First-principles data

adsorbed Rh atom on Si-covered Rh(211) (Si coverage 23.4 nm⁻²), surface cell area 1.07 nm²; rev-vdW-DF2 (remark: the surface itself rearranges; the layer rearranges into a lower form than its reference; an adsorbed state may be short-lived; the layer has a lower arrangement that the search missed); net Bader charge of the adsorbate -0.95 e; change in surface work function after adsorption -0.05 eV; harmonic ν_max of the adsorbate 183 1/cm